Calculated properties

Task: estimate the PBEsol on HSE06 geometries result for Cd on Si's site in 4H-SiC (P63mc) (4H polytype, charge +1, spin 3/2, on the hexagonal site of Si, about C3v symmetry).
Answer: net spin on all the C atoms 2.55 electrons, net spin on all the Cd atoms 0.21 electrons and net spin on all the Si atoms 0.24 electrons

Q: What does r2SCAN on HSE06 geometries give for Ge on C's site next to a vacancy of C in C (Fd-3m) (charge -1, spin 1/2, about C2h symmetry)?
A: The net spin on all the C atoms is 1.00 electrons and the net spin on all the Ge atoms is -0.01 electrons.